First-principles data

Within HSE06-D3(BJ)//r2SCAN+rVV10, the etch step (*O)3SiF + Cl2(g) → (*O)2SiClF + *OCl (Cl2 breaking the Si-O back bond) on amorphous SiO2 with 4.1 OH per nm² (at the Si that starts bonded to F at 1.58, O at 1.60, O at 1.61 and O at 1.63 Å, whose 1.63 Å bond breaks, 1.45 nm² cell) (remark: one patch of a glass that a learned potential made; one site of one small amorphous model; the reference surface relaxed to a lower form; the surface is metastable, as it has a lower form) is found to have a computed E_g of the thin slab before reaction, surface states included of 7.35 eV, a HOMO level of the slab before the etch step (E_vac = 0) of -9.27 eV, an energy of the lowest unoccupied state of the initial slab, referenced to vacuum of -1.92 eV and a computed bandgap of the thin slab with surface states in the adsorbed-product configuration of 5.46 eV.
The reaction Si-H* + SiCl4 → Si-SiCl3* + HCl (ligand exchange on a hydrogen-ended surface) on H-terminated Si(111) (one H per surface Si atom) (1.15 nm² cell) was studied in HSE06-D3(BJ)//r2SCAN+rVV10 (remark: its k-points omit Γ, so the gap may be too wide), where its computed thin-slab E_g including surface states prior to reaction equals 1.85 eV, its E_HOMO (slab, vs. vacuum, before reaction) equals -5.27 eV, its E_LUMO of the slab vs. vacuum (before the step) equals -3.42 eV, its computed thin-slab band gap including surface states at the transition state equals 1.80 eV, its computed HOMO–LUMO gap of the thin slab after reaction (including surface states, any gaseous by-product removed) equals 1.85 eV and its vacuum-referenced highest occupied level of the reacted slab once any volatile product has desorbed equals -5.62 eV.
Within HSE06-D3(BJ)//r2SCAN+rVV10, the etch step (*N)2(*NH)Si(NH2) + HF(g) → (*N)2SiF(NH2)···*NH2 (HF adding across the Si-N back bond (to *NH)) on amorphous Si3N4 with 4.3 NH2 and 4.3 NH per nm² (at the Si that starts bonded to N at 1.71, N at 1.71, N at 1.81 and N at 1.85 Å, 1.16 nm² cell) (remark: one patch of a glass that a learned potential made; one site of one small amorphous model; the surface is metastable, as it has a lower form) is found to have a computed E_g of the thin slab before reaction, surface states included of 4.34 eV, a HOMO level of the slab before the etch step (E_vac = 0) of -5.17 eV, an energy of the lowest unoccupied state of the initial slab, referenced to vacuum of -0.83 eV and a computed band gap of the thin slab at the transition state, including surface states of 4.84 eV.